* monoclinic InSe2 (C2/m): r²SCAN+D3(BJ) VRH shear modulus G 14.36 GPa, Young's modulus (Voigt–Reuss–Hill average) 37.59 GPa, polycrystalline Poisson's ratio ν (Hill average) 0.309
* trigonal Al2Cu3Pd4 (P-3m1): PBEsol formation energy from the elements -0.54 eV per atom
* monoclinic ScLiI4 (C2/m), Te-for-I substitution (next to 1 Li and 2 Sc), 1 in 24: r²SCAN+D3(BJ) total magnetization of the cell 1 μB, maximum site-projected spin moment 0.506 μB
* Sr3Hf2O7 (Ccce), S substituting for O (site 2 of 3), 1 in 14: vdW-DF-cx (remark: doubtful: it includes the strain energy of another functional's geometry) substitution energy E_sub 2.38 eV
* triclinic Ru5Nb2Ti3 (P-1), Hf-for-Nb substitution, 1 in 6: PBEsol substitution energy E_sub -0.99 eV
* orthorhombic Zn5Pt6Zr (Cmmm): r²SCAN+SOC mean density of states in a window of roughly ±0.4 eV centred on E_F 0.245 states/eV per atom
* Sr2SnO4 (Cmce), Hf substituting for Sn, 1 in 4: PET-OMat-S (machine-learned potential) substitution energy E_sub -5.77 eV
* orthorhombic Al3Au2RhZrHf2(010) slab (Amm2), 5.8 Å film: HSE06 work function φ 3.50 eV
* monoclinic Ga2AsSb (Cm), Al-for-Ga substitution (site 4 of 8), 1 in 24: r²SCANh computed largest E_g near the Fermi energy 0.282 eV, computed energy gap between occupied and unoccupied states 0.282 eV [measured: undoped GaAs0.5Sb0.5 (alloy, F-43m): band gap = 0.81 eV]
* orthorhombic CsBr3 (Pnma), Te-for-Br substitution (4-fold site), 1 in 24: r²SCAN total magnetization of the cell 1 μB, maximum site-projected spin moment 0.376 μB
* hexagonal SnPd(10-10) slab (P6_3/mmc), 14.1 Å film: PBEsol surface energy σ 1.07 J/m2
* monoclinic TiSb3P (Pm): r²SCAN K_0 65 GPa
* Ca2Rh (I4/mcm), (101) surface, 9.2 Å film: HSE06 work function φ 2.82 eV
* tetragonal In2MgSr2 (P4/mbm): SOGGA mean density of states in a window of roughly ±0.4 eV centred on E_F 0.836 states/eV per atom
* LaOH (R-3m), (11-20) surface, 4.0 Å film: PBEsol ionization potential (IP) 4.48 eV
* IrCoNiAl3 (Amm2), neutral Al vacancy (next to 6 Al, 2 Co, 2 Ir and 4 Ni), 24-atom cell: HSE06 mean density of states in a window of roughly ±0.4 eV centred on E_F 0.211 states/eV per atom, spin polarisation near the Fermi level 22.98 %, total magnetization of the cell 4.313 μB, maximum site-projected spin moment 1.441 μB
* monoclinic Zn2Mg3Sr4(110) slab (C2/m), 8.5 Å film: r²SCAN surface energy σ 0.67 J/m2
* orthorhombic In2ZnPdPt2Hf3(010) slab (Amm2), 6.4 Å film: HSE03 mean density of states in a window of roughly ±0.2 eV centred on E_F 0.910 states/eV per atom
* NiAs-type AlAs (P6_3/mmc), Cr-for-Al substitution, 1 in 18: PBEsol mean density of states in a window of roughly ±0.4 eV centred on E_F 0.224 states/eV per atom, spin polarisation near the Fermi level 10.51 %, total magnetization of the cell 2.764 μB, maximum site-projected spin moment 2.766 μB
* tetragonal BiPt2Y2 (P4/mbm), neutral Pt-on-Y antisite defect, 30-atom cell, from the pure elements: r²SCAN E_form 3.05 eV
* orthorhombic AuKSe(010) slab (Cmcm), 12.2 Å film: r²SCAN ionization potential (IP) 4.51 eV
* orthorhombic Pd2Ge3(100) slab (Pnma), 8.4 Å film: PET-OMAD-S (machine-learned potential) surface energy σ 1.46 J/m2
* orthorhombic Zr3CAs (Cmcm), Si-for-As substitution, 1 in 6: HSE06 substitution energy E_sub 1.08 eV
* Mg2BiN (R-3m): r²SCAN unit-cell parameter a 3.305 angstrom, length of lattice vector c 22.22 angstrom, density 6.438 g/cm³, average nearest-neighbor distance ⟨d_NN⟩ 2.441 angstrom, minimum nearest-neighbour distance 2.153 angstrom